Computed values

| Formula | Symmetry | Method | Remark | Mixing energy relative to Nb2RuIr3 and Nb2MnIr3 in the Cmmm structure [meV/atom] |
|---|---|---|---|---|
| intermetallic Nb4MnRuIr6 | #12 | HISS | doubtful: it includes the strain energy of another functional's geometry | 4.595 |